Simulation summary

- Pd5GaP (P4/mmm), r2SCAN structure: r²SCAN (remark: the lattice has imaginary phonons at 295 K in one or more functionals) average Fermi velocity 7.37 ×10⁵ m/s
- tetragonal lutetium ruthenium silicide LuRu₂Si₂ (I4/mmm), r2SCAN-relaxed structure: LAK average Fermi velocity 5.85 ×10⁵ m/s
- Ca5Cu2Cd (I4/mcm), r2SCAN structure: LAK average Fermi velocity 4.68 ×10⁵ m/s
- tetragonal Y₂Cu₂In intermetallic (P4/mbm), r2SCAN-relaxed structure: HSE06 average Fermi velocity 4.78 ×10⁵ m/s
- orthorhombic SrNbO₃, r²SCAN geometry, a < c < b setting: r²SCAN + SOC average Fermi velocity 6.52 ×10⁵ m/s
- orthorhombic tungsten cobalt boride W₂CoB₂ (Immm), r2SCAN-optimized geometry with lattice parameters a < b < c: r²SCAN + SOC average Fermi velocity 3.94 ×10⁵ m/s
- cubic LuTl₃ intermetallic (Pm3̄m), r2SCAN-relaxed structure: r²SCAN average Fermi velocity 10.6 ×10⁵ m/s
- cubic scandium ruthenium carbide ScRu₃C (Pm3̄m), r2SCAN-relaxed structure: GGA-PBEsol average Fermi velocity 4.38 ×10⁵ m/s
- tetragonal Zr₂Ga intermetallic (I4/mcm), r2SCAN-relaxed structure: r²SCAN + SOC average Fermi velocity 4.15 ×10⁵ m/s
- orthorhombic yttrium palladium silicide Y₃Pd₂Si₃ (Cmcm), r2SCAN-optimized geometry with lattice parameters a < b < c: LAK average Fermi velocity 4.51 ×10⁵ m/s
- Bi9I2 (P21/m), r2SCAN structure, axes b < a < c: LAK (remark: without dispersion, so weakly bound layers or chains may lie too far apart) average Fermi velocity 4.97 ×10⁵ m/s
- hexagonal SrCo₂Al₉ intermetallic (P6/mmm), r2SCAN-relaxed structure: r²SCAN + SOC average Fermi velocity 7.59 ×10⁵ m/s
- θ-CuAl2 (I4/mcm), r2SCAN structure: LAK average Fermi velocity 12.0 ×10⁵ m/s
- orthorhombic CaPtAl intermetallic (Pnma), after r2SCAN structural relaxation, unit cell with b < a < c: GGA-PBEsol average Fermi velocity 5.47 ×10⁵ m/s
- MgCu2-type SrAl₂, r2SCAN-relaxed structure: LAK average Fermi velocity 7.88 ×10⁵ m/s
- tetragonal tantalum molybdenum boride TaMo₂B₂ (P4/mbm), r2SCAN-relaxed structure: GGA-PBEsol average Fermi velocity 5.08 ×10⁵ m/s